| Formula | Space group | Case | Method | Remark | Result |
|---|---|---|---|---|---|
| Y5Sn3(101) surface | I4/mcm, No. 140 | 13.5 Å thick | LDA | - | average DOS within approximately ±0.2 eV of the Fermi level 1.179 states/eV per atom |
| MgSc2HfO6 | R3, No. 146 | neutral Sc-site vacancy (V_{Sc}) (site 1 of 2), 40-atom supercell, elemental reference states | OFR2 | doubtful: it includes the strain energy of another functional's geometry | energy of formation 12.72 eV |
| MoCoGe(001) surface | Pnma, No. 62 | 13.9 Å thick | PBEsol | - | surface energy 2.63 J m-2 |
| SrMgAu2Ge2 | C2/m, No. 12 | Cu incorporated on the Au sublattice (Cu_{Au}), 1 in every 8 substituted | r²SCAN+rVV10+SOC | doubtful: it includes the strain energy of another functional's geometry | ΔE_sub 0.60 eV |
| TiTaW(11-20) surface | P3m1, No. 156 | 6.8 Å thick | vdW-DF | - | work function Φ 4.25 eV |
| K6O2Se | P-31m, No. 162 | - | HSE06 | - | calculated band gap 1.94 eV |
| NiAu2Sb6(11-20) surface | P-31m, No. 162 | 13.6 Å thick | optB88-vdW | doubtful: it includes the strain energy of another functional's geometry | surface energy 0.67 J m-2 |
| ZrIrGa2 | Cmcm, No. 63 | neutral B interstitial defect (B_{i}), simulation box of 32 atoms | PBEsol | - | average DOS within approximately ±0.4 eV of the Fermi level 0.399 states/eV per atom |
| Hf2CrB6 | P-31m, No. 162 | Ta incorporated on the Hf sublattice (Ta_{Hf}), 1 in every 6 substituted | PBEsol+DMFT | - | maximum long-time d-shell magnetic moment in the paramagnetic phase 1.532 Bohr magnetons; largest instantaneous d-shell magnetic moment 2.418 Bohr magnetons |
| ζ′-Au5Sn | - | Pb incorporated on the Au sublattice (Pb_{Au}) (next to 9 Au and 3 Sn), 1 in every 20 substituted | SG4 | doubtful: it includes the strain energy of another functional's geometry | ΔE_sub 0.68 eV |
| Si6CSn2Ge3 | C2, No. 5 | - | WC | doubtful: it includes the strain energy of another functional's geometry | formation energy 0.17 eV per atom |
| ScRhPt2 | P4/mmm, No. 123 | neutral Pt-site vacancy (V_{Pt}), 32-atom supercell, elemental reference states | PET-OMat-S (machine-learned potential) | - | energy of formation 2.34 eV |